Computed values

| compound | symmetry | system | functional | remark | photon energy at which absorption reaches 1 per μm [eV] |
|---|---|---|---|---|---|
| tetragonal CsAuCl$_3$ perovskite | - | - | r2SCAN+rVV10 with independent particles and HSE06's gap, where absorption reaches 1 per μm | by direct transitions alone, 0.04 eV above the indirect gap | 1.03 |
| NbOBr$_2$ (niobium oxide dibromide) | C2 | gap: HSE06, wavelength: 589, thickness: 500 | r2SCAN+rVV10 with independent particles and HSE06's gap, where absorption reaches 1 per μm | by direct transitions alone, 0.33 eV above the indirect gap | 2.11 |
| NaMgN | P4/nmm | - | r2SCAN with independent particles and rev-vdW-DF2's gap, where absorption reaches 1 per μm | by direct transitions alone, 0.09 eV above the indirect gap | 0.91 |
| Ba$_2$ZnN$_2$ | I4/mmm | - | r2SCAN+rVV10 with independent particles and HSE06's gap, where absorption reaches 1 per μm | by direct transitions alone, 0.28 eV above the indirect gap | 1.52 |
| pyrochlore yttrium dititanate | - | - | r2SCAN with independent particles and HSE06's gap, where absorption reaches 1 per μm | - | 4.52 |
| Ba$_3$Zn$_2$As$_2$O$_2$ | C2/m | - | r2SCAN with independent particles and r2SCAN's gap, where absorption reaches 1 per μm | by direct transitions alone, 0.26 eV above the indirect gap | 1.09 |
| Sr$_5$Hg$_7$Ti$_{12}$O$_{36}$ | Immm | - | r2SCAN with independent particles and HSE06's gap, where absorption reaches 1 per μm | - | 3.21 |
| Rb$_4$Hg$_3$Sn$_3$F$_{18}$ | C2/m | - | r2SCAN+rVV10 with independent particles and HSE06's gap, where absorption reaches 1 per μm | by direct transitions alone, 0.03 eV above the indirect gap | 3.35 |
| GaAlSe2 | R3m | gap: HSE06, wavelength: 589, thickness: 500 | r2SCAN with independent particles and HSE06's gap, where absorption reaches 1 per μm | by direct transitions alone, 0.59 eV above the indirect gap | 2.44 |
| Hg$_8$Sb$_3$O$_4$F$_{15}$ | P1 | - | r2SCAN with independent particles and HSE06's gap, where absorption reaches 1 per μm | - | 3.37 |
| TeI (tellurium monoiodide) | C2/m | - | r2SCAN+rVV10 with independent particles and HSE06's gap, where absorption reaches 1 per μm | 0.33 eV above the gap | 1.20 |
| HgIn$_2$S$_2$ | P$\bar{3}$m1 | - | r2SCAN+rVV10 with independent particles and HSE06's gap, where absorption reaches 1 per μm | by direct transitions alone, 0.37 eV above the indirect gap | 1.62 |